Computed values

Q: What does GGA-PBEsol give for neutral Ga_Bi in SrGaBi in Pnma, no. 62 (24-atom cell, chemical potentials of the pure elements)?
A: The E_form is 1.11 eV.

Task: estimate the r²SCAN result for Ta_Zr in Zr2SnSiTe2 in P-4m2, no. 115 (1/8 substitution).
Answer: energy of substitution 2.37 eV

Task: estimate the AM05 result for Au_Pt in BaPtSi3 in I4mm, no. 107 (1/5 substitution).
Answer: DOS near EF (about ±0.4 eV) 0.324 states/eV per atom

Q: What does PBEsol+SOC give for the (11-20) surface of Li2UN2 in P-3m1 (6.9 Å film)?
A: The surface energy per unit area is 1.33 J/m2.

Q: What does GGA-PBEsol give for the (110) ScMnRh2 surface in Fm-3m, no. 225 (8.7 Å slab)?
A: The net magnetic moment μ is 1.09 Bohr magnetons per atom.

Task: estimate the HSE result for As_Sn in zeta-Cu10Sn3 in P6_3/m, no. 176 (1/6 substitution).
Answer: DOS near EF (about ±0.4 eV) 0.182 states/eV per atom

Q: What does GGA-PBEsol give for the (110) MgTbNi surface in Cmcm, no. 63 (10.4 Å slab)?
A: The surface energy per unit area is 1.29 J/m2.

Q: What does HISS+SOC give for the (010) Ag2HgSiSe3Te surface in Cm, no. 8 (12.5 Å slab)?
A: The ionization potential (IP) is 6.35 eV.

Q: What does optPBE-vdW give for neutral Pd_i in BaPdBiSb in P2_1/m, no. 11 (32-atom cell, chemical potentials of the pure elements) (remark: doubtful: it includes the strain energy of another functional's geometry)?
A: The E_form is 0.08 eV.

Q: What does HSE give for the (110) Cd2ZnSe3 surface in Cmc2_1, no. 36 (12.3 Å slab)?
A: The surface energy per unit area is 0.27 J/m2.

Task: estimate the GGA-PBEsol result for neutral V_Pt (site 1 of 2) in Pt4Cu3 in R3, no. 146 (28 atoms per supercell).
Answer: DOS near EF (about ±0.4 eV) 0.838 states/eV per atom

Q: What does PET-OMat-S (machine-learned potential) give for Mn2Co3CuNi2 in Fmmm?
A: The G_Hill is 63.20 GPa, the VRH Young's modulus is 165.2 GPa, the maximum zone-centre phonon frequency ω_max of the modelled cell is 295.8 1/cm, the ΔE_mix vs. P4/mmm MnCo2Ni and P4/mmm MnCu2Ni is 17.52 meV atom⁻¹, the Poisson's ratio (Voigt–Reuss–Hill average) is 0.307 and the aggregate compressional wave velocity VP is 5.159 km/s.

Task: estimate the optB88-vdW result for neutral V_Te (site 1 of 3) in In8Te3Se2S3 in Cm, no. 8 (48-atom cell, chemical potentials of the pure elements) (remark: doubtful: it includes the strain energy of another functional's geometry).
Answer: E_form 0.60 eV

Q: What does OFR2 give for neutral Ir_Pt (next to 8 Al and 4 Ir) in IrPt2Al3 in I4/mmm, no. 139 (24-atom cell, chemical potentials of the pure elements) (remark: doubtful: it includes the strain energy of another functional's geometry)?
A: The E_form is 0.04 eV.

Q: What does MACE-MPA-0 (machine-learned potential) give for Rb3Na6SbAs2O12 in I222, no. 23?
A: The speed of sound (shear waves, polycrystal) is 2.333 km/s and the elastic Debye temperature θD is 300.9 K.

Q: What does optB86b-vdW give for Te_At (22-fold site) in BaH2At in Cm, no. 8 (1/8 substitution) (remark: doubtful: it includes the strain energy of another functional's geometry)?
A: The energy of substitution is 1.73 eV.

Task: estimate the HSE result for SrAgBiSe3 in P2_1/m, no. 11.
Answer: mean atomic volume 27.6 Å³/atom

Q: What does DFT-LDA give for neutral Sn_i in Sn2S3Te in P3m1, no. 156 (24-atom cell, chemical potentials of the pure elements)?
A: The E_form is 0.14 eV.

Task: estimate the MS1 result for the (110) BaMg3Ga2 surface in C2/m, no. 12 (8.8 Å slab).
Answer: DOS near EF (about ±0.2 eV) 0.622 states/eV per atom

Q: What does r2SCAN+SOC give for the (10-10) LaScPd2Ga2 surface in P-3m1, no. 164 (3.8 Å slab)?
A: The theoretical band gap is 0.00 eV.

Q: What does r²SCAN give for the (10-11) Y4Ir2Pd surface in R-3m, no. 166 (4.1 Å slab)?
A: The DOS near EF (about ±0.2 eV) is 0.703 states/eV per atom.

Q: What does r2SCAN+rVV10 give for the (010) surface of OsTe2 in Pnnm (12.8 Å film) (remark: doubtful: it includes the strain energy of another functional's geometry)?
A: The surface energy per unit area is 1.37 J/m2.

Q: What does GGA-PBEsol give for the (11-20) SrIrZnSn surface in R3m, no. 160 (6.6 Å slab)?
A: The DOS near EF (about ±0.2 eV) is 0.411 states/eV per atom.

Q: What does GGA-PBEsol give for the (100) BaAu2AgGa surface in I-4m2, no. 119 (4.4 Å slab)?
A: The theoretical band gap is 0.00 eV.

Task: estimate the SevenNet-0+D3(BJ) (machine-learned potential) result for a two-dimensional crystal of Cu2TeCl6 in R-3, no. 148 (1 layer thick).
Answer: formation energy from the elements -0.58 eV/atom

Task: estimate the r²SCAN result for SrBiCuS2Se in Cmcm, no. 63.
Answer: formation energy from the elements -1.02 eV/atom

Task: estimate the r2SCAN+SOC result for the (101) BaScAs surface in P4/nmm, no. 129 (7.9 Å slab).
Answer: theoretical band gap 0.00 eV

Q: What does PBEsol+DMFT give for the (100) FePt2Ni surface in I-4m2, no. 119 (5.6 Å slab)?
A: The long-time d-shell moment in the paramagnet (maximum over sites) is 2.955 μ_B and the largest instantaneous d-shell moment m_inst is 3.068 μ_B.

Q: What does v2-sregTM give for Ag substituting for Cu in TiCuAl4 in I4/mmm (1 in 4)?
A: The DOS near EF (about ±0.4 eV) is 0.785 states/eV per atom.

Q: What does r²SCAN give for Y3ScPt12 in P4/mmm, no. 123?
A: The DOS near EF (about ±0.4 eV) is 0.622 states/eV per atom.

Q: What does GGA-PBEsol give for Ca6SeTe5 in C2/m, no. 12?
A: The mean atomic volume is 30.2 Å³/atom.

Task: estimate the Stillinger-Weber (force field) result for the (11-20) CdS surface in R3m, no. 160 (10.3 Å slab).
Answer: surface energy per unit area 0.92 J/m2